HgCd2ZnSb4 (space group Pc) by r²SCAN → lattice thermal conductivity in its best direction at 300 K by the Boltzmann equation in r2SCAN 0.41 W/(m K)
Ag₂HgP₈ (space group #14) by r2SCAN+rVV10 → magnetic moment 0.00 μB per atom